Simulation summary

With DFT-r2SCAN, we obtain for the tetragonal Hf₃Si₂(100) surface in No. 127 (t_film = 14.0 Å) a mean nearest-neighbour (NN) spacing of 2.607 Å, a separation of the film's two opposite outermost atomic planes of 12.62 Å and a minimum atomic pair distance r_min of 2.407 Å.